Computed values

At the DFT-r2SCAN level, LaTiTaO6 (P-31c) (+0.5% biaxial strain in the (0001) plane) shows a unit-cell edge length a of 5.243 angstrom, a c lattice constant of 10.27 angstrom, a crystal density of 6.297 g/cm^3, a mean nearest-neighbour distance of 2.023 angstrom, a shortest center-to-vertex distance in the O coordination polyhedron of 1.966 angstrom and a distance from O to its farthest first-shell neighbor of 1.985 angstrom.
According to DFT-PBEsol, Cl6 K2 La1 Rb1 (#146) (remark: without LO-TO splitting) has a maximum zone-center phonon frequency (no LO-TO splitting) of 243 cm^-1.